Simulation summary

formula  symmetry  theory  absorption of a small sphere in water (400 to 700 nm) [μm²/μm³]  absorption of a small sphere in water (700 to 1350 nm) [μm²/μm³]
Al1 Cu3 Pd4  #139  DFT (r2SCAN)  21  4.6
Ga1 La5 Pd2  #140  DFT (r2SCAN)  23  4.3
Ba1 Cu2 Si2  #139  DFT (r2SCAN)  19  10
Sn1 Te3  #63  r2SCAN+rVV10  11  4.4
Mg1 Sc5 Zn6  #71  DFT (r2SCAN)  17  8.5
Al3 Ca2 Ir1  #166  DFT (r2SCAN)  24  5.4
Cu3 Pd1 Y4  #25  DFT (r2SCAN)  27  5.7
Y4AlN3  P63/mmc  DFT (r2SCAN)  23  12
Ir1 Mg1 Ru1 Zr1  #216  DFT (r2SCAN)  14  5.7
Au1 Cu3 Pd2  #123  DFT (r2SCAN)  21  4.3
Sr4SnRuO8  P4/mmm  DFT (r2SCAN)  4.8  0.91
Ga1 La1 Pt1  #62  DFT (r2SCAN)  19  5.3
Cu1 La3 Pt8  #160  DFT (r2SCAN)  14  4.7
SrMg2Ni2  I4/mmm  DFT (r2SCAN)  17  4.8
YNi6P4  P-6m2  DFT (r2SCAN)  16  7.5
Pd3 Se4 V1  #215  r2SCAN+rVV10  18  8.2
La3 N4 Th1  #65  DFT (r2SCAN)  8.5  22
Sb1 Sc2 Se1  #62  DFT (r2SCAN)  13  9.2
TiNbPd2  P4/mmm  DFT (r2SCAN)  17  3.8
Hf2 N1  #141  DFT (r2SCAN)  17  5.1
Au6 Ga1 Mg2  #136  DFT (r2SCAN)  18  2.0
Mg1 Pd2 Zn2 Zr2  #12  DFT (r2SCAN)  20  5.2
As1 Co1 Rh1  #216  DFT (r2SCAN)  17  4.7
Cu1 Ga1 Hf4  #124  DFT (r2SCAN)  20  5.9